At the PBEsol level, neutral V<sub>Mo</sub> in hexagonal hafnium niobium molybdenum nitride Hf<sub>2</sub>NbMoN<sub>4</sub> (P-6m2) (32-atom simulation cell, with respect to the elemental phases) shows a formation energy of 0.47 eV.
According to HSE06@PBE, the (11-20) facet of trigonal cadmium aluminum hafnium oxide CdAl<sub>2</sub>HfO<sub>6</sub> (P-3m1) (6.8 Å thick layer) has a calculated smallest direct gap of 3.756 eV.
At the PET-OMat-S (machine-learned potential) level, rhombohedral In<sub>2</sub>PSb (R3m) shows a volume of 31.4 Å³/atom.
At the PBE level, neutral P<sub>i</sub> in orthorhombic Ga<sub>2</sub>Al<sub>3</sub>P<sub>3</sub>As<sub>2</sub> (Imm2) (supercell size: 30 atoms) (remark: doubtful: the moment doesn't fit the electron count, so bands are partly filled on this k-mesh) shows a calculated widest gap near the Fermi level of 0.776 eV and a calculated gap between filled and empty levels of 0.000 eV.
According to PW91, monoclinic WMo<sub>3</sub>Te<sub>2</sub>S<sub>6</sub> (Pm) (remark: doubtful: it includes the strain energy of another functional's geometry) has a formation energy of -0.71 eV/atom.
According to PBEsol, the (110) surface of VTaC2 (P4/mmm) (8.7 Å film) has a work function of 3.93 eV.
According to SevenNet-0 (machine-learned potential), orthorhombic tungsten molybdenum silicide W<sub>2</sub>MoSi<sub>6</sub> (Fmmm) (remark: without LO-TO splitting) has a highest zone-center phonon frequency of 352 cm-1.
At the MACE-MPA-0 (machine-learned potential) level, the (100) facet of tetragonal In<sub>5</sub>P<sub>3</sub>Bi<sub>2</sub> (I-4m2) (8.8 Å thick layer) shows a surface energy of 0.35 J/m2.
At the PBE level, orthorhombic Cs<sub>2</sub>ZrPAs (Immm) shows a lattice constant a of 5.177 Å, a lattice constant b of 5.328 Å, a lattice constant c of 15.06 Å, a density of 3.700 g/cm³, a mean distance to the nearest neighbour of 2.985 Å and a shortest distance between two atoms of 2.588 Å.
At the PBEsol level, marcasite-type CuSe<sub>2</sub> shows a density of states within about 0.2 eV of the Fermi level of 0.495 states/eV per atom.
At the LDA level, Bi4Sb4SeS5Te6 (Pm) shows a mean electron effective mass of 0.22 m_e.
According to PBE, a (100)-oriented film of manganese vanadium oxide MnVO<sub>4</sub> (thickness ≈ 10 Å, indexed as {110} in the underlying tetragonal cell, S substituted for the outermost O) has a mean distance to the nearest neighbour of 1.921 Å, a height between the outermost atoms of 10.09 Å and a distance from a replaced site to the nearest atom of the rest of the film of 2.260 Å.
At the PBEsol level, trigonal K<sub>2</sub>TeO<sub>3</sub> (P-3) shows a formation energy of -1.56 eV/atom.
At the PBE level, the (11-20) surface of HfZrCN (P3m1) (4.8 Å film) shows a surface energy of 2.75 J/m2.
According to WC, the (100) facet of tetragonal potassium copper manganese sulfide KCuMnS<sub>2</sub> (I-4m2) (5.8 Å thick layer) (remark: doubtful: it includes the strain energy of another functional's geometry) has a surface energy of 0.79 J/m2.
At the PET-MAD-S 1.6 (machine-learned potential) level, triclinic AlGe<sub>10</sub>Si (P1) (closely spaced dopants) shows an interaction energy of the pair (negative for attraction) of 0.756 eV.